DFT-PBEsol gives In5AlN5As (space group P3m1) a wavenumber of the lowest-lying optical phonon at the Brillouin zone centre (negative if imaginary) of 23.97 cm-1.
MACE-MPA-0 (machine-learned potential) gives ordered Hf0.5Ti1.5Si (space group P-3m1) a wavenumber of the lowest-lying optical phonon at the Brillouin zone centre (negative if imaginary) of 128.2 cm-1.
DFT-r2SCAN gives CsScGeBr6 (space group P312) a wavenumber of the lowest-lying optical phonon at the Brillouin zone centre (negative if imaginary) of 21.37 cm-1, a direction-averaged optical dielectric constant of 3.357, a direction-averaged n(0) of 1.832 and an optical anisotropy Δn (n_e − n_o) of -0.269.
DFT-r2SCAN predicts that Mg3PI3 (space group Pm) has a wavenumber of the lowest-lying optical phonon at the Brillouin zone centre (negative if imaginary) of 31.74 cm-1, a direction-averaged optical dielectric constant of 3.995 and a direction-averaged n(0) of 1.999.
HISS gives Ba2GeO4 (space group I4/mmm) (+2% uniaxial strain along [001], other dimensions held) a wavenumber of the lowest-lying optical phonon at the Brillouin zone centre (negative if imaginary) of 104.1 cm-1.
DFT-HSE06 gives CsGaCdBr6 (space group P312) (at the lattice parameters of CsScCdBr6) a wavenumber of the lowest-lying optical phonon at the Brillouin zone centre (negative if imaginary) of 33.98 cm-1.
vdW-DF-C09 predicts that MoSi (space group P2_13) has a wavenumber of the lowest-lying optical phonon at the Brillouin zone centre (negative if imaginary) of 131.5 cm-1.
DFT-r2SCAN gives CsK2TlCl4 (space group P2/m) (under biaxial strain of +0.8% in the (001) plane) a wavenumber of the lowest-lying optical phonon at the Brillouin zone centre (negative if imaginary) of 30.95 cm-1, a direction-averaged optical dielectric constant of 2.625 and a direction-averaged n(0) of 1.620.
DFT-r2SCAN predicts that CaMg7O8 (space group P3m1) has a wavenumber of the lowest-lying optical phonon at the Brillouin zone centre (negative if imaginary) of 130.2 cm-1, a direction-averaged optical dielectric constant of 2.892, a direction-averaged n(0) of 1.701 and an optical anisotropy Δn (n_e − n_o) of 0.016.
DFT-PBEsol predicts that K2NaIrH6 (space group Fm-3m) (under biaxial strain of +1.6% in the (110) plane) has a wavenumber of the lowest-lying optical phonon at the Brillouin zone centre (negative if imaginary) of 110.9 cm-1, a direction-averaged optical dielectric constant of 3.524 and a direction-averaged n(0) of 1.877.
AM05 predicts that calcium magnesium dioxide (space group P4/nmm) has a wavenumber of the lowest-lying optical phonon at the Brillouin zone centre (negative if imaginary) of -110.1 cm-1, a direction-averaged optical dielectric constant of 3.625, a direction-averaged n(0) of 1.904 and an optical anisotropy Δn (n_e − n_o) of 0.090.
In the lab, unstrained AlAs (sphalerite, F-43m) shows a refractive index of 3.2 (at 540 nm). In the lab, unstrained AlAs (zincblende, F-43m) shows an electronic permittivity of 8.48. DFT-r2SCAN gives B3 aluminium arsenide (uniaxial strain ∥ [110]: +1.5%) a wavenumber of the lowest-lying optical phonon at the Brillouin zone centre (negative if imaginary) of 352.2 cm-1, a direction-averaged optical dielectric constant of 8.251 and a direction-averaged n(0) of 2.872.
DFT-r2SCAN gives CsRbH2S2 (space group Pm) (under biaxial strain of +1.5% in the (100) plane) a wavenumber of the lowest-lying optical phonon at the Brillouin zone centre (negative if imaginary) of 30.80 cm-1.
DFT (LDA) gives Ga3AlAsSb3 (space group Pmm2) a wavenumber of the lowest-lying optical phonon at the Brillouin zone centre (negative if imaginary) of 48.84 cm-1.
DFT-r2SCAN predicts that ordered Hf0.75Ti0.25P (space group P3m1) has a wavenumber of the lowest-lying optical phonon at the Brillouin zone centre (negative if imaginary) of 87.56 cm-1.
PET-OMat-S (machine-learned potential) gives BaCu2O2 (space group I4_1/amd) (sheared by +1.5% between the [100] and [001] axes) a wavenumber of the lowest-lying optical phonon at the Brillouin zone centre (negative if imaginary) of 41.92 cm-1.